Calculated properties

* reaction Pt(CH3)(cod)* → Pt(CH3)* + cod* on Si-terminated PtSi(011) (axes b < a < c), cod: 1,5-cyclooctadiene: rev-vdW-DF2 (remark: a much lower path may exist; DFT didn't follow the whole path) Pt–C distance in the transition state, breaking bond 2.83 Å, imaginary frequency of the transition state (magnitude, rigid slab) 100 cm⁻¹, net QTAIM charge on the adsorbate in the transition state -0.85 e, ZPE correction to E<sub>a</sub>,fwd -0.09 eV